BSE on r²SCAN gives NO2F in Cc a fluorine K-edge XANES linear dichroic signal of 8.85 Mb and an E_CBM − E_peak for the first F K-edge XANES peak (BSE) of 6.2 eV.